Computed values

HSE predicts that Mg4CdO5 (R-3m) has a theoretical bandgap energy of 3.88 eV.
PW91 gives MoNbN<sub>2</sub>(11-20) (#187) (7.3 Å film) a work function of 3.82 eV.
PET-MAD-S 1.6 (machine-learned potential) predicts that MoHfAs<sub>4</sub> (#8) has a lowest zone-centre optic mode frequency (negative when imaginary) of 97.22 cm^-1.
r²SCAN+D3(BJ)-ATM predicts that a neutral missing Mg atom (V<sub>Mg</sub>) in ZnMgSi<sub>2</sub>N<sub>4</sub> (#7) (32-atom cell, from the pure elements) has an E<sub>form</sub> of 6.81 eV.
GGA-PBE gives a neutral missing O atom (V<sub>O</sub>) (4-fold site) in CdAg<sub>4</sub>SrO<sub>4</sub> (#5) (30-atom cell) an average outward displacement of the defect's nearest neighbors of -0.204 angstrom and a largest displacement of a host atom of 0.421 angstrom.
GGA-PBE gives C54 TiSi<sub>2</sub>(001) (#70) (4.2 Å film) (remark: doubtful: it includes the strain energy of another functional's geometry) a surface energy γ of 1.86 J/m2.
MS2 predicts that As replacing S (As<sub>S</sub>) in B1 MgS (1 in 27) has a theoretical largest energy gap near the Fermi level of 2.400 eV and a theoretical energy separation between the highest filled and lowest empty states of 0.000 eV.
DFT-LDA gives a 2D sheet of 2H-SnS<sub>2</sub> (1 layer) (remark: doubtful: it includes the strain energy of another functional's geometry) a formation enthalpy of -0.46 eV atom⁻¹.